DFT results

According to r2SCAN+rVV10, the reaction SiH2Cl* → SiH2* + Cl* (decomposition of an adsorbed fragment; the group's Cl moves to a surface Si atom that is three or more bonds from its site, and its Si atom bonds to a surface Si atom that is two bonds from its site) at the two atoms of one dimer (Si-SiH2Cl and Si-Cl) on otherwise clean Si(001) surface in its 2×1 reconstruction under −3.0% in-plane strain (surface cell area 2.22 nm²) has an E_ZPE(TS) − E_ZPE(initial state) of -0.01 eV.
According to r2SCAN+rVV10, the etch step (*C)3Si(OH) + HBr(g) → (*C)3SiBr + H2O(g) (HBr replacing OH) on OH-functionalized (0001) surface of 4H-SiC (one Si–OH bond per top Si atom) (0.98 nm² supercell) (remark: on the hexagonally stacked one of this polytype's two terraces; the saddle covers only a later part of the step; the saddle may be that of another motion) has a ΔE_ZPE, adsorbed reactant to TS of 0.06 eV and a transition-state ZPVE relative to that of the separated reactants of 0.11 eV.
At the r2SCAN+rVV10 level, the etch step (*O)Si(OH)3 + HCOOH(g) → *OH + Si(OCHO)(OH)3(g) (HCOOH breaking the last Si-O back bond; once the site has reacted with 1 H2O) on OH-terminated α-quartz SiO2(0001) (9.7 geminal silanols/nm²) (surface unit cell of 1.44 nm²) shows a ZPE(TS) − ZPE(adsorbed state) of 0.03 eV, a difference in zero-point vibrational energy between the transition state and the separated reactants of 0.09 eV, a change in zero-point energy on adsorption, before reaction of 0.06 eV and a ΔE_ZPE for the reaction, from isolated reactants to isolated products of -0.03 eV.
At the r2SCAN+rVV10 level, the reaction Si2H6(g) → Si2H5* + H* (dissociative adsorption) at the two atoms of one dimer (bare Ge and bare Ge) on clean Si(001)-2×1 covered by a two-atomic-layer Ge overlayer (surface cell area 2.36 nm²) shows a change in activation energy on including ZPE, with the adsorbed state as the initial state of -0.04 eV, a change in the transition-state energy on including ZPE, versus separated reactants of -0.03 eV, a zero-point vibrational contribution to ΔE_ads in the pre-reaction state of 0.01 eV and a zero-point vibrational contribution to the energy of reaction, with the separated reactants as the zero of energy and the product as the final state of 0.01 eV.
At the r2SCAN+rVV10 level, the reaction B(C2H5)3(g) + H* → B(C2H5)2* + C2H6(g) (exchange with a surface group; the molecule's C atom bonds to the surface group's H atom, and the rest of the molecule stays on the surface) at a surface N adatom on H-covered GaN(0001) with a 2×2 N-adatom reconstruction (surface cell area 1.05 nm²) shows a zero-point correction to the activation barrier (from an intermediate) of -0.17 eV, a change in the transition-state energy on including ZPE, versus separated reactants of -0.03 eV, a zero-point vibrational contribution to ΔE_ads in the pre-reaction state of 0.03 eV and a change in zero-point energy from the separated reactants to the separated products of -0.04 eV.
At the r2SCAN+rVV10 level, the etch step (*N)2(*NH)Si(NH2) + H2O(g) → (*N)2(*NH)Si(OH) + NH3(g) (H2O replacing NH2) on Si3N4 (amorphous, surface NH2: 4.3 nm⁻², surface NH: 4.3 nm⁻²) (at the Si atom initially coordinated to four N atoms at 1.71, 1.71, 1.81 and 1.85 Å, breaking the 1.71 Å bond, 1.16 nm² supercell) (remark: one patch of a glass that a learned potential made; one site of one small amorphous model; other bonds change too; the surface is metastable, as it has a lower form) shows a ΔE_ZPE, adsorbed reactant to TS of -0.08 eV and a transition-state ZPVE relative to that of the separated reactants of 0.03 eV.